Computed values

Crystal  System  Method  Remark  C_Q(¹⁷O) [MHz]  Electric field gradient asymmetry parameter
amorphous InGaZnO$_{4}$ with a low mass density of 4.75 g cm⁻³  O atom (neighbours Ga at 1.84 Å (which has 4 O), In at 2.09 Å (4 O), In at 2.14 Å (5 O); 2.75 Å from the defect) at an O vacancy (charge +2; the missing O was bonded to 2 In and 1 Ga; nearest metals In at 2.1 Å, In at 2.3 Å, Ga at 2.7 Å, Ga at 3.3 Å and Ga at 3.9 Å)  LAK on r2SCAN geometries  such values missed their lab check; a learned potential made the glass  5.62  0.32